DFT results

With TASK on r2SCAN geometries, we obtain for rutile GeO2 (P42/mnm) containing 1.5×10²¹ cm⁻³ substitutional Mo on Ge sites (4.17% site fraction) (periodic neutral impurities, r2SCAN lattice of the undoped host, spin-orbit coupling neglected) (remark: not checked against measurements) a mean energy of the second-lowest minority-spin Mo d level in the conduction band relative to the VBM of 4.74 eV, a bottom of the second-lowest minority-spin Mo d level in the conduction band above the valence band edge of 4.68 eV, a top of the second-lowest minority-spin Mo d level in the conduction band above the valence band edge of 4.81 eV, an occupation of the second-lowest minority-spin Mo d level in the CB of 0.0 % and a Mo site share of the second-lowest spin-minority Mo d resonance in the conduction band of 73 %.